DFT results

According to DFT (PBE), TaPb<sub>2</sub>YO<sub>6</sub> (space group P4/mmm) has an E<sub>f</sub> of -2.22 eV per atom.

According to DFT (PBEsol), ordered Hf<sub>0.5</sub>Zr<sub>0.5</sub>C (space group R-3m) has a density of electronic states g(E) within roughly 0.2 eV on either side of the Fermi level of 0.148 states/eV per atom.